At the HSE06 level, cadmium replacing magnesium (Cd_Mg) in cubic CaMgScIn (space group F-43m) (1 out of 8) shows a ΔE_sub of -0.48 eV.
At the PET-OMat-S+D3(BJ) (machine-learned potential) level, arsenic replacing silicon (As_Si) in tetragonal zinc orthosilicate (space group I-42d) (1 out of 6) shows a ΔE_sub of 5.74 eV.
According to HSE06+D3(BJ), iodine replacing tellurium (I_Te) (site 5 of 5) in monoclinic Bi2Sb2STe5 (space group Cm) (1 out of 15) (remark: doubtful: it includes the strain energy of another functional's geometry) has a ΔE_sub of 0.13 eV.
According to r2SCAN, Zn substituting for In in LaNiIn (space group P31m) (1 in 9) has a ΔE_sub of 0.57 eV.
At the HSE06 level, W substituting for Pd (next to 5 Pd and 5 Ti) in Ti3Pd5 (space group P4/mmm) (1 in 20) (remark: doubtful: it includes the strain energy of another functional's geometry) shows a ΔE_sub of 3.61 eV.
According to PBEsol, aluminum replacing germanium (Al_Ge) in tetragonal Hf2PdGe2 (space group P4/mbm) (1 out of 12) has a ΔE_sub of 0.28 eV.
At the MACE-MPA-0 (machine-learned potential) level, zinc replacing palladium (Zn_Pd) (next to 2 Ga, 2 In and 7 Pd) in orthorhombic Pd8InGa2 (space group Immm) (1 out of 24) shows a ΔE_sub of -0.35 eV.
According to r2SCAN, carbon replacing boron (C_B) in hexagonal V5BGe3 (space group P63/mcm) (1 out of 4) has a ΔE_sub of 0.37 eV.
At the r2SCAN level, Mg substituting for Al in NbRu2Al (space group Fm-3m) (1 in 8) shows a ΔE_sub of 1.69 eV.
At the r2SCAN level, silicon replacing niobium (Si_Nb) in β-niobium hemicarbide (space group P-31m) (1 out of 18) shows a ΔE_sub of 2.80 eV.
At the PET-OMat-S (machine-learned potential) level, bismuth replacing silicon (Bi_Si) in monoclinic Ti3SiO8 (space group P2/m) (1 out of 4) shows a ΔE_sub of 5.35 eV.
According to r2SCAN, manganese replacing iridium (Mn_Ir) (11-fold site) in trigonal Ir3Si2 (space group P-3m1) (1 out of 18) has a ΔE_sub of 0.84 eV.
At the r²SCAN+D3(BJ)-ATM level, silicon replacing antimony (Si_Sb) (site 2 of 2) in monoclinic Ga2Al2As3Sb (space group Cm) (1 out of 6) (remark: doubtful) shows a ΔE_sub of 0.56 eV.
At the r2SCAN level, Cr substituting for Mn in MnFe3N4 (space group I-42m) (1 in 4) (remark: doubtful: the cells may be in different spin or electronic states, so their differences needn't come from the stated change) shows a ΔE_sub of -1.33 eV.
According to PBEsol, Ni substituting for Zn in Hf4ZnInN2 (space group P-6m2) (1 in 4) has a ΔE_sub of 0.35 eV.
At the SevenNet-l3i5+D3(BJ) (machine-learned potential) level, titanium replacing silicon (Ti_Si) in hexagonal tungsten silicide (1 out of 18) shows a ΔE_sub of -0.77 eV.
At the SevenNet-0 (machine-learned potential) level, tantalum replacing niobium (Ta_Nb) in rhombohedral Hf3NbN4 (space group R-3m) (1 out of 4) shows a ΔE_sub of 0.09 eV.
At the HSE06 level, gallium replacing copper (Ga_Cu) in delafossite copper(I) aluminate (space group R-3m) (1 out of 7) (remark: doubtful: it includes the strain energy of another functional's geometry) shows a ΔE_sub of 0.84 eV.
According to PBEsol, antimony replacing arsenic (Sb_As) in orthorhombic In4P3As (space group Pmm2) (1 out of 4) has a ΔE_sub of 0.48 eV.
At the MACE-MPA-0 (machine-learned potential) level, Sn substituting for W (next to 6 Te) in W2Mo2STe7 (space group P3m1) (1 in 6) (remark: doubtful: it includes the strain energy of another functional's geometry) shows a ΔE_sub of 2.08 eV.
According to r²SCAN+rVV10, indium replacing copper (In_Cu) in stannite CZGeSe (space group I-42m) (1 out of 10) has a ΔE_sub of 0.92 eV.
At the LDA level, Mg substituting for Zn in NbIrZn (space group P-62m) (1 in 9) (remark: doubtful: it includes the strain energy of another functional's geometry) shows a ΔE_sub of 0.46 eV.
According to SevenNet-0 (machine-learned potential), Pt substituting for Ni in Ir2NiCu2Al3 (space group Cmm2) (1 in 4) has a ΔE_sub of -0.59 eV.
According to LDA, chlorine replacing sulfur (Cl_S) in a sheet of MoSSe (1 out of 12) (remark: doubtful: it includes the strain energy of another functional's geometry) has a ΔE_sub of 1.10 eV.
At the HSE06 level, oxygen replacing nitrogen (O_N) (site 3 of 3) in monoclinic Ga2NAs (space group Pm) (1 out of 6) (remark: doubtful: it includes the strain energy of another functional's geometry) shows a ΔE_sub of -2.61 eV.
According to MACE-MPA-0+D3(BJ) (machine-learned potential), hydrogen replacing oxygen (H_O) (site 2 of 4) in orthorhombic BiIO4 (space group Pca21) (1 out of 16) has a ΔE_sub of 2.50 eV.
According to TM, aluminum replacing zinc (Al_Zn) (site 4 of 5) in trigonal MgHg2Zn5S8 (space group P3m1) (1 out of 15) (remark: doubtful: it includes the strain energy of another functional's geometry) has a ΔE_sub of 0.23 eV.
According to rVV10, tellurium replacing gallium (Te_Ga) in rhombohedral gallium monosulfide (space group R-3m) (1 out of 14) has a ΔE_sub of 3.49 eV.
According to r²SCAN+SOC, titanium replacing niobium (Ti_Nb) in tetragonal Nb2MoZn (space group P4/mmm) (1 out of 16) (remark: doubtful: it includes the strain energy of another functional's geometry) has a ΔE_sub of -0.42 eV.
According to r²SCAN+D3(BJ)-ATM, zinc replacing indium (Zn_In) (site 2 of 6) in trigonal In6Se5S (space group P3m1) (1 out of 18) has a ΔE_sub of 0.87 eV.
According to PBEsol, scandium replacing strontium (Sc_Sr) in orthorhombic strontium dioxide (space group Cmcm) (1 out of 16) has a ΔE_sub of -1.06 eV.
At the r2SCAN level, tin replacing gallium (Sn_Ga) (site 1 of 8) in monoclinic Ga8P2As3Sb3 (space group Pm) (1 out of 16) shows a ΔE_sub of 1.27 eV.